We ran r2SCAN on Ta9NbO25 (I-4) and found that its average QTAIM atomic volume of Ta is 9.4 Å^3, its average QTAIM atomic volume of Nb is 10.8 Å^3 and its average QTAIM atomic volume of O is 15.0 Å^3.